Relaxed structures from a DFT study of these cases:
- a 2-atom Co cluster on bare Si(100), with buckled dimers (p(2×2))
- a single Co adatom on bare Si(100), with buckled dimers (p(2×2))
- a 3-atom Co cluster on bare Si(100), with buckled dimers (p(2×2))
- a 4-atom Co cluster on bare Si(100), with buckled dimers (p(2×2))
- a 5-atom Co cluster on bare Si(100), with buckled dimers (p(2×2))
- a 6-atom Co cluster on bare Si(100), with buckled dimers (p(2×2))

They can include metastable forms and reference structures, such as a clean host or a free molecule. Learned potentials proposed many of the starting structures, and made any amorphous part.

A slab (Co2H16Si56), relaxed in r2SCAN+rVV10 with the first 32 atoms held:
74
Lattice="10.8715 0 0 0 10.8715 0 0 0 27.7" pbc="T T F"
H 0.814 0.798 2.007
H 6.227 0.815 2
H 1.92 1.904 2.007
H 7.338 1.927 2
H 3.515 3.532 2.007
H 8.969 3.509 2
H 4.622 4.638 2.007
H 10.08 4.621 2
H 6.25 6.233 2.007
H 0.791 6.251 2
H 7.356 7.34 2.007
H 1.903 7.362 2
H 3.533 8.945 2
H 8.951 8.968 2.007
H 4.644 10.056 2
H 10.057 10.074 2.007
Si 0 0 2.928
Si 5.436 0 2.928
Si 2.718 2.718 2.928
Si 8.154 2.718 2.928
Si 0 5.436 2.928
Si 5.436 5.436 2.928
Si 2.718 8.154 2.928
Si 8.154 8.154 2.928
Si 4.077 1.359 4.287
Si 9.513 1.359 4.287
Si 1.359 4.077 4.287
Si 6.795 4.077 4.287
Si 4.077 6.795 4.287
Si 9.513 6.795 4.287
Si 1.359 9.513 4.287
Si 6.795 9.513 4.287
Si 2.701 0 5.616
Si 5.499 2.673 5.639
Si 10.835 2.752 5.632
Si 2.696 5.472 5.635
Si 0.052 8.123 5.649
Si 8.148 0.018 5.651
Si 8.134 5.426 5.668
Si 5.422 8.155 5.666
Si 4.065 4.039 6.846
Si 1.303 1.346 6.911
Si 9.559 9.525 6.911
Si 6.793 6.802 6.995
Si 4.033 9.537 7.005
Si 6.851 1.374 7.116
Si 9.514 4.095 7.067
Si 1.419 6.824 7.115
Si 2.683 2.714 8.15
Si 8.271 8.116 8.194
Si 10.857 0.009 8.29
Si 0.034 5.435 8.447
Si 5.396 10.87 8.385
Si 8.208 2.76 8.54
Si 2.771 8.231 8.517
Si 5.064 5.122 8.616
Co 6.558 6.618 9.28
Si 6.438 9.049 9.422
Si 4.062 1.487 9.652
Si 1.454 3.997 9.677
Si 9.706 1.41 9.82
Si 9.575 6.798 9.831
Si 1.222 9.521 9.784
Si 7.023 4.373 9.854
Si 4.423 7.148 9.904
Si 2.004 0.743 10.474
Si 5.012 3.459 10.55
Si 3.392 5.115 10.478
Co 8.179 8.351 10.48
Si 9.064 10.233 10.81
Si 0.532 2.385 11.197
Si 7.843 6.029 11.348
Si 10.598 8.493 11.396
Si 6.158 7.738 11.539

A slab (Co3H16Si56, net moment 5 μB), relaxed in r2SCAN+rVV10 with the first 32 atoms held:
75
Lattice="10.8715 0 0 0 10.8715 0 0 0 27.7" pbc="T T F"
H 0.814 0.798 2.007
H 6.227 0.815 2
H 1.92 1.904 2.007
H 7.338 1.927 2
H 3.515 3.532 2.007
H 8.969 3.509 2
H 4.622 4.638 2.007
H 10.08 4.621 2
H 6.25 6.233 2.007
H 0.791 6.251 2
H 7.356 7.34 2.007
H 1.903 7.362 2
H 3.533 8.945 2
H 8.951 8.968 2.007
H 4.644 10.056 2
H 10.057 10.074 2.007
Si 0 0 2.928
Si 5.436 0 2.928
Si 2.718 2.718 2.928
Si 8.154 2.718 2.928
Si 0 5.436 2.928
Si 5.436 5.436 2.928
Si 2.718 8.154 2.928
Si 8.154 8.154 2.928
Si 4.077 1.359 4.287
Si 9.513 1.359 4.287
Si 1.359 4.077 4.287
Si 6.795 4.077 4.287
Si 4.077 6.795 4.287
Si 9.513 6.795 4.287
Si 1.359 9.513 4.287
Si 6.795 9.513 4.287
Si 8.155 0.008 5.64
Si 5.468 2.705 5.622
Si 10.839 2.737 5.639
Si 2.71 5.458 5.638
Si 2.703 10.854 5.637
Si 8.173 5.424 5.652
Si 0.029 8.12 5.66
Si 5.41 8.181 5.663
Si 1.321 1.349 6.937
Si 4.114 4.097 6.908
Si 6.841 1.4 7.028
Si 6.812 6.812 6.957
Si 9.515 9.493 6.952
Si 9.508 4.066 7.077
Si 1.392 6.786 7.098
Si 4.001 9.498 7.072
Si 2.715 2.748 8.184
Si 5.379 0.074 8.297
Si 5.479 5.427 8.261
Si 8.19 8.131 8.297
Si 10.831 10.865 8.297
Si 8.175 2.724 8.513
Si 0.075 5.356 8.45
Si 2.733 8.104 8.563
Si 6.499 9.432 9.612
Si 3.969 1.501 9.714
Si 9.565 1.278 9.796
Si 1.39 3.868 9.791
Si 6.735 4.146 9.772
Si 4.237 6.681 9.815
Si 9.621 6.714 9.807
Si 1.232 9.51 9.801
Si 1.929 0.723 10.543
Co 5.992 0.736 10.497
Co 8.127 8.259 10.536
Si 3.508 4.542 10.575
Si 8.199 10.588 10.924
Si 7.722 5.948 10.994
Si 10.294 8.609 11.001
Si 0.35 2.272 11.219
Si 5.18 3.007 11.201
Si 5.87 7.646 11.271
Co 6.372 9.694 11.94

A slab (Co3H16Si56, net moment 5 μB), relaxed in r2SCAN+rVV10 with the first 32 atoms held:
75
Lattice="10.8715 0 0 0 10.8715 0 0 0 27.7" pbc="T T F"
H 0.814 0.798 2.007
H 6.227 0.815 2
H 1.92 1.904 2.007
H 7.338 1.927 2
H 3.515 3.532 2.007
H 8.969 3.509 2
H 4.622 4.638 2.007
H 10.08 4.621 2
H 6.25 6.233 2.007
H 0.791 6.251 2
H 7.356 7.34 2.007
H 1.903 7.362 2
H 3.533 8.945 2
H 8.951 8.968 2.007
H 4.644 10.056 2
H 10.057 10.074 2.007
Si 0 0 2.928
Si 5.436 0 2.928
Si 2.718 2.718 2.928
Si 8.154 2.718 2.928
Si 0 5.436 2.928
Si 5.436 5.436 2.928
Si 2.718 8.154 2.928
Si 8.154 8.154 2.928
Si 4.077 1.359 4.287
Si 9.513 1.359 4.287
Si 1.359 4.077 4.287
Si 6.795 4.077 4.287
Si 4.077 6.795 4.287
Si 9.513 6.795 4.287
Si 1.359 9.513 4.287
Si 6.795 9.513 4.287
Si 5.473 2.689 5.641
Si 10.838 2.736 5.622
Si 2.736 5.449 5.638
Si 8.151 5.436 5.639
Si 2.732 10.849 5.639
Si 8.134 0.013 5.651
Si 0.028 8.12 5.661
Si 5.397 8.197 5.656
Si 1.325 1.341 6.899
Si 4.125 4.085 6.933
Si 6.771 6.814 6.943
Si 9.495 9.488 6.948
Si 9.463 4.044 7.03
Si 6.8 1.358 7.089
Si 1.445 6.812 7.075
Si 4.045 9.526 7.111
Si 10.834 0.004 8.241
Si 2.726 2.688 8.172
Si 0.064 5.36 8.307
Si 5.464 5.446 8.299
Si 8.086 8.192 8.279
Si 5.386 0.051 8.487
Si 8.133 2.721 8.505
Si 2.718 8.192 8.575
Si 9.814 6.881 9.616
Si 9.563 1.276 9.731
Si 1.465 3.922 9.709
Si 4.066 1.579 9.784
Si 6.752 4.173 9.784
Si 4.261 6.831 9.817
Si 1.204 9.631 9.806
Si 6.588 9.564 9.984
Si 3.501 4.756 10.522
Co 8.182 8.052 10.451
Si 1.96 0.884 10.556
Co 10.34 4.681 10.6
Si 7.985 5.791 11.003
Si 8.57 10.381 10.968
Si 0.26 2.379 11.172
Si 5.077 3.197 11.192
Si 10.371 8.709 11.213
Si 5.964 7.691 11.268
Co 9.852 6.614 11.888

A slab (Co3H16Si56, net moment 3 μB), relaxed in PBEsol with the first 32 atoms held:
75
Lattice="10.8715 0 0 0 10.8715 0 0 0 27.7" pbc="T T F"
H 0.814 0.798 2.007
H 6.227 0.815 2
H 1.92 1.904 2.007
H 7.338 1.927 2
H 3.515 3.532 2.007
H 8.969 3.509 2
H 4.622 4.638 2.007
H 10.08 4.621 2
H 6.25 6.233 2.007
H 0.791 6.251 2
H 7.356 7.34 2.007
H 1.903 7.362 2
H 3.533 8.945 2
H 8.951 8.968 2.007
H 4.644 10.056 2
H 10.057 10.074 2.007
Si 0 0 2.928
Si 5.436 0 2.928
Si 2.718 2.718 2.928
Si 8.154 2.718 2.928
Si 0 5.436 2.928
Si 5.436 5.436 2.928
Si 2.718 8.154 2.928
Si 8.154 8.154 2.928
Si 4.077 1.359 4.287
Si 9.513 1.359 4.287
Si 1.359 4.077 4.287
Si 6.795 4.077 4.287
Si 4.077 6.795 4.287
Si 9.513 6.795 4.287
Si 1.359 9.513 4.287
Si 6.795 9.513 4.287
Si 8.134 0.008 5.646
Si 5.474 2.684 5.637
Si 10.842 2.732 5.613
Si 8.143 5.444 5.628
Si 2.733 5.454 5.638
Si 2.734 10.844 5.634
Si 0.031 8.123 5.659
Si 5.394 8.2 5.658
Si 1.329 1.334 6.893
Si 4.123 4.081 6.925
Si 6.77 6.815 6.944
Si 9.486 9.48 6.95
Si 9.452 4.04 6.992
Si 6.79 1.337 7.076
Si 1.445 6.825 7.078
Si 4.037 9.524 7.111
Si 2.738 2.669 8.166
Si 0.081 5.325 8.25
Si 10.836 10.868 8.238
Si 5.453 5.446 8.299
Si 8.095 8.181 8.293
Si 5.383 0.037 8.488
Si 8.117 2.723 8.455
Si 2.71 8.211 8.59
Si 10.028 7.006 9.568
Si 9.604 1.374 9.689
Si 1.507 3.969 9.665
Si 4.095 1.599 9.793
Si 6.739 4.137 9.755
Si 4.299 6.88 9.826
Si 1.206 9.672 9.826
Si 6.571 9.499 9.974
Si 3.572 4.768 10.44
Co 10.389 4.771 10.4
Si 1.907 1.025 10.492
Co 8.239 8.002 10.461
Si 8.195 5.729 10.733
Si 8.662 10.307 10.65
Si 0.201 2.552 11.181
Si 5.106 3.201 11.241
Si 6.082 7.582 11.276
Si 10.412 8.783 11.34
Co 9.948 6.635 11.762

A slab (Co3H16Si56, net moment 3 μB), relaxed in rev-vdW-DF2 with the first 32 atoms held:
75
Lattice="10.8715 0 0 0 10.8715 0 0 0 27.7" pbc="T T F"
H 0.814 0.798 2.007
H 6.227 0.815 2
H 1.92 1.904 2.007
H 7.338 1.927 2
H 3.515 3.532 2.007
H 8.969 3.509 2
H 4.622 4.638 2.007
H 10.08 4.621 2
H 6.25 6.233 2.007
H 0.791 6.251 2
H 7.356 7.34 2.007
H 1.903 7.362 2
H 3.533 8.945 2
H 8.951 8.968 2.007
H 4.644 10.056 2
H 10.057 10.074 2.007
Si 0 0 2.928
Si 5.436 0 2.928
Si 2.718 2.718 2.928
Si 8.154 2.718 2.928
Si 0 5.436 2.928
Si 5.436 5.436 2.928
Si 2.718 8.154 2.928
Si 8.154 8.154 2.928
Si 4.077 1.359 4.287
Si 9.513 1.359 4.287
Si 1.359 4.077 4.287
Si 6.795 4.077 4.287
Si 4.077 6.795 4.287
Si 9.513 6.795 4.287
Si 1.359 9.513 4.287
Si 6.795 9.513 4.287
Si 10.842 2.732 5.628
Si 8.145 5.445 5.644
Si 2.732 5.454 5.648
Si 2.733 10.845 5.648
Si 8.135 0.007 5.659
Si 5.47 2.689 5.65
Si 0.027 8.125 5.674
Si 5.397 8.196 5.672
Si 1.335 1.341 6.92
Si 4.123 4.09 6.95
Si 9.457 4.045 7.022
Si 6.778 6.822 6.977
Si 9.489 9.487 6.981
Si 6.791 1.341 7.095
Si 1.439 6.818 7.097
Si 4.037 9.52 7.134
Si 2.742 2.678 8.203
Si 10.845 0.002 8.276
Si 0.076 5.332 8.305
Si 5.458 5.453 8.333
Si 8.105 8.183 8.345
Si 5.39 0.034 8.517
Si 8.119 2.722 8.489
Si 2.709 8.195 8.619
Si 10.002 6.991 9.642
Si 9.592 1.357 9.737
Si 1.503 3.956 9.727
Si 4.094 1.588 9.827
Si 6.734 4.132 9.8
Si 4.283 6.86 9.876
Si 1.208 9.655 9.871
Si 6.534 9.531 10.08
Co 10.383 4.776 10.486
Co 8.203 7.996 10.522
Si 1.937 0.97 10.601
Si 3.548 4.758 10.557
Si 8.176 5.714 10.822
Si 8.635 10.321 10.764
Si 0.21 2.512 11.246
Si 5.118 3.172 11.31
Si 6.003 7.64 11.39
Si 10.413 8.795 11.421
Co 9.935 6.64 11.865

A slab (Co4H16Si56, net moment 3 μB), relaxed in r2SCAN+rVV10 with the first 32 atoms held:
76
Lattice="10.8715 0 0 0 10.8715 0 0 0 27.7" pbc="T T F"
H 0.814 0.798 2.007
H 6.227 0.815 2
H 1.92 1.904 2.007
H 7.338 1.927 2
H 3.515 3.532 2.007
H 8.969 3.509 2
H 4.622 4.638 2.007
H 10.08 4.621 2
H 6.25 6.233 2.007
H 0.791 6.251 2
H 7.356 7.34 2.007
H 1.903 7.362 2
H 3.533 8.945 2
H 8.951 8.968 2.007
H 4.644 10.056 2
H 10.057 10.074 2.007
Si 0 0 2.928
Si 5.436 0 2.928
Si 2.718 2.718 2.928
Si 8.154 2.718 2.928
Si 0 5.436 2.928
Si 5.436 5.436 2.928
Si 2.718 8.154 2.928
Si 8.154 8.154 2.928
Si 4.077 1.359 4.287
Si 9.513 1.359 4.287
Si 1.359 4.077 4.287
Si 6.795 4.077 4.287
Si 4.077 6.795 4.287
Si 9.513 6.795 4.287
Si 1.359 9.513 4.287
Si 6.795 9.513 4.287
Si 8.129 0.013 5.641
Si 5.455 2.71 5.633
Si 8.192 5.398 5.647
Si 2.705 5.46 5.641
Si 0.008 8.135 5.634
Si 5.418 8.172 5.638
Si 10.854 2.736 5.662
Si 2.731 10.859 5.667
Si 4.072 4.079 6.926
Si 6.814 6.776 6.889
Si 9.511 9.518 6.926
Si 1.355 1.363 6.972
Si 6.803 1.375 7.052
Si 9.516 4.074 7.106
Si 1.343 6.787 7.052
Si 4.08 9.509 7.072
Si 2.739 2.73 8.274
Si 5.538 5.226 8.293
Si 8.363 8.052 8.293
Si 10.86 10.851 8.274
Si 5.372 0.173 8.468
Si 8.194 2.669 8.498
Si 0.05 5.396 8.498
Si 2.546 8.219 8.468
Co 6.404 7.186 9.046
Co 4.538 9.051 9.339
Si 4.088 6.854 9.581
Si 6.736 9.501 9.58
Si 9.654 1.311 9.78
Si 4.112 1.618 9.838
Si 1.407 3.936 9.78
Si 1.1 9.478 9.838
Si 6.747 3.868 9.88
Si 9.722 6.843 9.88
Si 2.044 0.674 10.455
Co 5.389 5.443 10.619
Co 8.147 8.201 10.62
Si 3.32 4.838 10.811
Si 7.583 6.007 10.791
Si 8.753 10.269 10.81
Si 0.479 2.24 11.171
Si 5.765 7.825 11.217
Si 5.043 3.12 11.496
Si 10.47 8.547 11.496

A slab (Co4H16Si56, net moment 2 μB), relaxed in PBEsol with the first 32 atoms held:
76
Lattice="10.8715 0 0 0 10.8715 0 0 0 27.7" pbc="T T F"
H 0.814 0.798 2.007
H 6.227 0.815 2
H 1.92 1.904 2.007
H 7.338 1.927 2
H 3.515 3.532 2.007
H 8.969 3.509 2
H 4.622 4.638 2.007
H 10.08 4.621 2
H 6.25 6.233 2.007
H 0.791 6.251 2
H 7.356 7.34 2.007
H 1.903 7.362 2
H 3.533 8.945 2
H 8.951 8.968 2.007
H 4.644 10.056 2
H 10.057 10.074 2.007
Si 0 0 2.928
Si 5.436 0 2.928
Si 2.718 2.718 2.928
Si 8.154 2.718 2.928
Si 0 5.436 2.928
Si 5.436 5.436 2.928
Si 2.718 8.154 2.928
Si 8.154 8.154 2.928
Si 4.077 1.359 4.287
Si 9.513 1.359 4.287
Si 1.359 4.077 4.287
Si 6.795 4.077 4.287
Si 4.077 6.795 4.287
Si 9.513 6.795 4.287
Si 1.359 9.513 4.287
Si 6.795 9.513 4.287
Si 8.122 0.021 5.639
Si 5.449 2.718 5.629
Si 8.188 5.401 5.642
Si 2.696 5.468 5.638
Si 0.001 8.141 5.629
Si 5.42 8.17 5.633
Si 10.857 2.733 5.662
Si 2.74 10.849 5.667
Si 4.068 4.091 6.92
Si 6.812 6.777 6.887
Si 9.499 9.521 6.92
Si 1.363 1.355 6.967
Si 6.792 1.383 7.046
Si 1.336 6.798 7.046
Si 9.513 4.077 7.094
Si 4.091 9.498 7.072
Si 2.75 2.722 8.267
Si 5.568 5.211 8.271
Si 8.378 8.021 8.272
Si 10.868 10.839 8.268
Si 5.375 0.181 8.467
Si 8.198 2.669 8.484
Si 0.049 5.394 8.484
Si 2.538 8.214 8.468
Co 6.412 7.177 9.066
Co 4.535 9.055 9.28
Si 6.721 9.478 9.547
Si 4.113 6.871 9.554
Si 9.681 1.333 9.762
Si 4.13 1.633 9.848
Si 1.386 3.911 9.761
Si 1.085 9.458 9.85
Si 6.763 3.865 9.88
Si 9.717 6.819 9.885
Si 2.039 0.678 10.395
Co 5.37 5.411 10.576
Co 8.177 8.222 10.576
Si 3.333 4.752 10.771
Si 7.551 6.037 10.844
Si 8.842 10.256 10.771
Si 0.485 2.235 11.198
Si 5.754 7.84 11.275
Si 5.054 3.13 11.527
Si 10.459 8.533 11.528

A slab (Co4H16Si56, net moment 2 μB), relaxed in rev-vdW-DF2 with the first 32 atoms held:
76
Lattice="10.8715 0 0 0 10.8715 0 0 0 27.7" pbc="T T F"
H 0.814 0.798 2.007
H 6.227 0.815 2
H 1.92 1.904 2.007
H 7.338 1.927 2
H 3.515 3.532 2.007
H 8.969 3.509 2
H 4.622 4.638 2.007
H 10.08 4.621 2
H 6.25 6.233 2.007
H 0.791 6.251 2
H 7.356 7.34 2.007
H 1.903 7.362 2
H 3.533 8.945 2
H 8.951 8.968 2.007
H 4.644 10.056 2
H 10.057 10.074 2.007
Si 0 0 2.928
Si 5.436 0 2.928
Si 2.718 2.718 2.928
Si 8.154 2.718 2.928
Si 0 5.436 2.928
Si 5.436 5.436 2.928
Si 2.718 8.154 2.928
Si 8.154 8.154 2.928
Si 4.077 1.359 4.287
Si 9.513 1.359 4.287
Si 1.359 4.077 4.287
Si 6.795 4.077 4.287
Si 4.077 6.795 4.287
Si 9.513 6.795 4.287
Si 1.359 9.513 4.287
Si 6.795 9.513 4.287
Si 8.127 0.018 5.649
Si 5.449 2.72 5.642
Si 2.7 5.464 5.649
Si 10.87 8.141 5.642
Si 10.86 2.73 5.674
Si 8.187 5.403 5.66
Si 5.426 8.164 5.653
Si 2.74 10.85 5.678
Si 4.066 4.088 6.948
Si 6.815 6.774 6.93
Si 9.501 9.523 6.949
Si 1.364 1.354 6.991
Si 6.805 1.391 7.06
Si 9.517 4.074 7.118
Si 1.328 6.786 7.06
Si 4.092 9.498 7.094
Si 2.747 2.723 8.303
Si 5.558 5.209 8.318
Si 8.379 8.03 8.318
Si 10.867 10.842 8.304
Si 5.39 0.175 8.477
Si 8.208 2.665 8.525
Si 0.053 5.384 8.524
Si 2.544 8.2 8.478
Co 6.406 7.181 9.126
Co 4.529 9.06 9.357
Si 4.095 6.86 9.61
Si 6.731 9.495 9.605
Si 9.677 1.315 9.822
Si 1.405 3.915 9.821
Si 4.133 1.61 9.872
Si 6.763 3.86 9.93
Si 9.724 6.82 9.935
Si 1.109 9.457 9.873
Si 2.055 0.663 10.494
Co 5.363 5.409 10.651
Co 8.179 8.229 10.651
Si 3.322 4.767 10.914
Si 7.563 6.026 10.93
Si 8.829 10.268 10.913
Si 0.479 2.241 11.273
Si 5.736 7.858 11.354
Si 5.063 3.079 11.587
Si 10.51 8.524 11.587

A slab (Co5H16Si56, net moment 3 μB), relaxed in r2SCAN+rVV10 with the first 32 atoms held:
77
Lattice="10.8715 0 0 0 10.8715 0 0 0 27.7" pbc="T T F"
H 0.814 0.798 2.007
H 6.227 0.815 2
H 1.92 1.904 2.007
H 7.338 1.927 2
H 3.515 3.532 2.007
H 8.969 3.509 2
H 4.622 4.638 2.007
H 10.08 4.621 2
H 6.25 6.233 2.007
H 0.791 6.251 2
H 7.356 7.34 2.007
H 1.903 7.362 2
H 3.533 8.945 2
H 8.951 8.968 2.007
H 4.644 10.056 2
H 10.057 10.074 2.007
Si 0 0 2.928
Si 5.436 0 2.928
Si 2.718 2.718 2.928
Si 8.154 2.718 2.928
Si 0 5.436 2.928
Si 5.436 5.436 2.928
Si 2.718 8.154 2.928
Si 8.154 8.154 2.928
Si 4.077 1.359 4.287
Si 9.513 1.359 4.287
Si 1.359 4.077 4.287
Si 6.795 4.077 4.287
Si 4.077 6.795 4.287
Si 9.513 6.795 4.287
Si 1.359 9.513 4.287
Si 6.795 9.513 4.287
Si 10.869 2.712 5.627
Si 8.259 5.337 5.59
Si 5.413 8.178 5.609
Si 2.728 10.87 5.624
Si 8.108 0.039 5.673
Si 5.472 2.681 5.674
Si 2.728 5.453 5.651
Si 0.011 8.116 5.672
Si 7.077 6.745 6.929
Si 9.483 9.508 6.949
Si 1.385 1.396 6.955
Si 4.143 4.113 6.96
Si 9.509 3.986 7.058
Si 1.392 6.779 7.086
Si 6.716 1.308 7.173
Si 3.968 9.606 7.156
Co 5.639 8.075 7.796
Si 10.776 0.095 8.221
Si 5.294 5.75 8.22
Si 2.76 2.759 8.311
Si 0.031 5.342 8.361
Si 7.954 8.502 8.419
Si 8.074 2.751 8.521
Si 2.537 8.304 8.516
Si 5.449 10.723 8.634
Co 7.161 6.587 9.301
Si 9.466 6.716 9.556
Si 4.449 7.596 9.631
Si 9.45 1.267 9.763
Si 4.099 1.477 9.814
Si 1.206 3.854 9.759
Si 1.13 9.691 9.765
Co 6.401 9.102 9.891
Si 6.929 4.319 9.961
Co 5.054 5.552 10.418
Si 8.148 10.227 10.464
Si 1.949 0.851 10.562
Si 3.167 4.654 10.684
Si 10.181 8.607 10.705
Si 4.999 3.262 11.116
Si 0.223 2.264 11.232
Si 8.1 5.805 11.327
Si 6.037 7.351 11.352
Co 8.072 8.184 11.547
Si 10.165 6.674 12.027

A slab (Co5H16Si56, net moment 4 μB), relaxed in r2SCAN+rVV10 with the first 32 atoms held:
77
Lattice="10.8715 0 0 0 10.8715 0 0 0 27.7" pbc="T T F"
H 0.814 0.798 2.007
H 6.227 0.815 2
H 1.92 1.904 2.007
H 7.338 1.927 2
H 3.515 3.532 2.007
H 8.969 3.509 2
H 4.622 4.638 2.007
H 10.08 4.621 2
H 6.25 6.233 2.007
H 0.791 6.251 2
H 7.356 7.34 2.007
H 1.903 7.362 2
H 3.533 8.945 2
H 8.951 8.968 2.007
H 4.644 10.056 2
H 10.057 10.074 2.007
Si 0 0 2.928
Si 5.436 0 2.928
Si 2.718 2.718 2.928
Si 8.154 2.718 2.928
Si 0 5.436 2.928
Si 5.436 5.436 2.928
Si 2.718 8.154 2.928
Si 8.154 8.154 2.928
Si 4.077 1.359 4.287
Si 9.513 1.359 4.287
Si 1.359 4.077 4.287
Si 6.795 4.077 4.287
Si 4.077 6.795 4.287
Si 9.513 6.795 4.287
Si 1.359 9.513 4.287
Si 6.795 9.513 4.287
Si 8.135 0.006 5.638
Si 5.455 2.719 5.628
Si 8.198 5.386 5.645
Si 2.701 5.467 5.638
Si 0.011 8.133 5.635
Si 5.419 8.171 5.647
Si 10.856 2.737 5.663
Si 2.723 10.857 5.668
Si 4.067 4.087 6.919
Si 6.824 6.765 6.88
Si 9.512 9.509 6.933
Si 1.342 1.355 6.975
Si 6.822 1.394 7.027
Si 9.524 4.074 7.114
Si 1.36 6.804 7.059
Si 4.072 9.512 7.087
Si 2.728 2.738 8.262
Si 5.533 5.247 8.281
Si 8.376 7.995 8.276
Si 10.851 10.846 8.286
Si 5.358 0.182 8.389
Si 8.226 2.641 8.499
Si 0.058 5.418 8.498
Si 2.568 8.225 8.505
Co 6.393 7.197 9.053
Si 6.796 9.521 9.436
Co 4.592 9.091 9.481
Si 4.097 6.868 9.613
Si 9.618 1.238 9.807
Si 4.121 1.614 9.805
Si 1.387 3.921 9.785
Si 6.729 3.855 9.806
Si 1.108 9.498 9.854
Si 9.815 6.869 9.961
Si 2.052 0.691 10.453
Si 7.628 5.975 10.644
Co 8.182 8.188 10.57
Co 5.398 5.448 10.658
Si 3.371 4.73 10.751
Si 8.568 10.359 11.017
Si 0.459 2.223 11.164
Si 5.802 7.686 11.247
Si 5.109 3.054 11.471
Si 10.433 8.626 11.522
Co 6.426 9.788 11.675

A slab (Co5H16Si56, net moment 1 μB), relaxed in PBEsol with the first 32 atoms held:
77
Lattice="10.8715 0 0 0 10.8715 0 0 0 27.7" pbc="T T F"
H 0.814 0.798 2.007
H 6.227 0.815 2
H 1.92 1.904 2.007
H 7.338 1.927 2
H 3.515 3.532 2.007
H 8.969 3.509 2
H 4.622 4.638 2.007
H 10.08 4.621 2
H 6.25 6.233 2.007
H 0.791 6.251 2
H 7.356 7.34 2.007
H 1.903 7.362 2
H 3.533 8.945 2
H 8.951 8.968 2.007
H 4.644 10.056 2
H 10.057 10.074 2.007
Si 0 0 2.928
Si 5.436 0 2.928
Si 2.718 2.718 2.928
Si 8.154 2.718 2.928
Si 0 5.436 2.928
Si 5.436 5.436 2.928
Si 2.718 8.154 2.928
Si 8.154 8.154 2.928
Si 4.077 1.359 4.287
Si 9.513 1.359 4.287
Si 1.359 4.077 4.287
Si 6.795 4.077 4.287
Si 4.077 6.795 4.287
Si 9.513 6.795 4.287
Si 1.359 9.513 4.287
Si 6.795 9.513 4.287
Si 2.682 0.026 5.631
Si 10.854 2.727 5.605
Si 2.744 5.43 5.616
Si 8.161 5.41 5.633
Si 5.401 8.209 5.643
Si 8.121 0.034 5.656
Si 5.494 2.672 5.671
Si 0.012 8.125 5.655
Si 4.156 4.106 6.936
Si 9.462 9.484 6.941
Si 1.345 1.413 6.96
Si 9.481 4.008 6.986
Si 1.415 6.775 7.003
Si 6.862 6.806 6.979
Si 4.096 9.696 7.035
Si 6.779 1.319 7.15
Co 5.215 7.987 8.008
Si 10.83 0.007 8.227
Si 0.073 5.306 8.234
Si 2.751 2.788 8.288
Si 5.04 5.732 8.393
Si 2.888 7.968 8.427
Si 8.183 2.71 8.49
Si 7.985 8.542 8.514
Si 5.556 10.751 8.61
Co 7.082 6.622 9.218
Si 9.557 6.728 9.383
Si 1.506 9.624 9.532
Si 4.193 1.512 9.729
Si 1.388 4.061 9.727
Si 9.608 1.294 9.783
Si 7.087 4.415 9.768
Co 6.426 9.174 9.92
Si 3.126 5.693 9.976
Si 4.618 7.746 10.186
Si 2.057 0.892 10.401
Si 8.173 10.352 10.542
Co 5.258 5.556 10.634
Si 10.617 8.585 10.636
Si 4.838 3.49 10.782
Co 8.48 8.175 10.813
Si 0.426 2.357 11.216
Si 8.349 5.745 11.258
Si 6.517 7.369 11.525
Si 10.51 6.541 11.727

A slab (Co5H16Si56, net moment 3 μB), relaxed in rev-vdW-DF2 with the first 32 atoms held:
77
Lattice="10.8715 0 0 0 10.8715 0 0 0 27.7" pbc="T T F"
H 0.814 0.798 2.007
H 6.227 0.815 2
H 1.92 1.904 2.007
H 7.338 1.927 2
H 3.515 3.532 2.007
H 8.969 3.509 2
H 4.622 4.638 2.007
H 10.08 4.621 2
H 6.25 6.233 2.007
H 0.791 6.251 2
H 7.356 7.34 2.007
H 1.903 7.362 2
H 3.533 8.945 2
H 8.951 8.968 2.007
H 4.644 10.056 2
H 10.057 10.074 2.007
Si 0 0 2.928
Si 5.436 0 2.928
Si 2.718 2.718 2.928
Si 8.154 2.718 2.928
Si 0 5.436 2.928
Si 5.436 5.436 2.928
Si 2.718 8.154 2.928
Si 8.154 8.154 2.928
Si 4.077 1.359 4.287
Si 9.513 1.359 4.287
Si 1.359 4.077 4.287
Si 6.795 4.077 4.287
Si 4.077 6.795 4.287
Si 9.513 6.795 4.287
Si 1.359 9.513 4.287
Si 6.795 9.513 4.287
Si 8.134 0.009 5.649
Si 5.454 2.724 5.642
Si 2.698 5.466 5.643
Si 0.002 8.138 5.64
Si 10.858 2.736 5.681
Si 8.195 5.387 5.661
Si 5.425 8.167 5.653
Si 2.724 10.857 5.675
Si 4.06 4.093 6.939
Si 6.831 6.776 6.909
Si 1.346 1.349 7.002
Si 6.83 1.405 7.049
Si 9.511 9.514 6.954
Si 9.515 4.068 7.145
Si 1.338 6.79 7.061
Si 4.069 9.5 7.087
Si 2.737 2.734 8.3
Si 5.561 5.223 8.296
Si 8.374 8.004 8.308
Si 10.857 10.836 8.324
Si 5.353 0.192 8.394
Si 0.048 5.42 8.533
Si 2.542 8.209 8.495
Si 8.245 2.621 8.559
Co 6.372 7.199 9.1
Co 4.481 9.114 9.431
Si 6.708 9.505 9.492
Si 4.101 6.87 9.601
Si 1.379 3.909 9.824
Si 6.71 3.854 9.834
Si 9.641 1.214 9.884
Si 4.156 1.619 9.851
Si 1.129 9.483 9.891
Si 9.846 6.825 10.099
Si 2.08 0.688 10.488
Co 8.223 8.212 10.55
Co 5.356 5.472 10.737
Si 7.615 5.987 10.736
Si 3.381 4.635 10.849
Si 8.582 10.347 11.172
Si 0.468 2.222 11.269
Si 5.802 7.723 11.326
Si 5.154 3.022 11.576
Si 10.467 8.628 11.609
Co 6.484 9.805 11.668
